At the DFT (r2SCAN) level, MnFe5Ir2 (P4/mmm) shows a magnetization M of 1.38 μ_B/atom.
At the DFT (r2SCAN) level, SrPtO3 (Pnma) shows a bulk modulus B of 172 GPa.
According to vdW-DF3-opt2, Pb3Ta2SeS3 (R3m) has a volume of 23.3 Å³ per atom.
According to DFT (r2SCAN), the (10-14) surface of Th2NS (R-3m) has a surface energy of 1.11 J/m2.
According to hybrid DFT (HSE06), hexagonal TaAlN₂ (P6₃/mmc) has a calculated lowest direct bandgap of 2.20 eV and a calculated band gap in the presence of spin-orbit coupling of 1.61 eV.
According to DD-r²SCANH with spin-orbit coupling, tetragonal La₃Si₆N₁₁ (P4bm) has a DD-r2SCANH minimum direct gap minus fundamental gap of 0.00 eV.
At the r²SCAN+D4 level, beta-gallium germanium telluride shows an interlayer sliding barrier of 1.21 meV/Å².
According to DFT (r2SCAN), rhombohedral Sn₂ZnCdO₆ (R3̄) has a magnetization M of 0.00 μ_B/atom.
At the RPBE level, Ta3V4Sn3C5 (R3m) (compare: mixture) shows a GGA-RPBE atomic volume of 13.90 Å³ per atom, a RPBE formation energy of -0.334 eV/atom and a maximum atomic moment m_max at the RPBE level of 0.00 μ_B.
At the DFT (r2SCAN) level, trechmannite AgAsS₂ shows a ΔEf of -0.18 eV/atom.
At the DFT (r2SCAN) level, K2Pd3Se4 (Fmmm) shows an elastic shear modulus of 8 GPa and an elastic modulus of 23 GPa.
At the DFT (r2SCAN) level, tetragonal SnNi₂Co₂Mn₂Ge (P4̄m2) shows a magnetization M of 1.49 μ_B/atom.
According to DFT (r2SCAN), tetragonal GaCd₅Cu₂S₈ (P4̄2m) has a ΔEf of -0.67 eV/atom.
At the DFT (r2SCAN) level, monoclinic IrLa₂SrO₆ (P2₁/c) shows a bulk modulus B of 137 GPa.
According to vdW-DF-cx, rhombohedral SnPt₃Rb₂Te₆ (R3̄m) has a ΔEf of -0.47 eV/atom.
At the r²SCAN+rVV10 level, tetragonal Tl₂RbCsTe₄ (I422) shows a bulk modulus B of 19 GPa.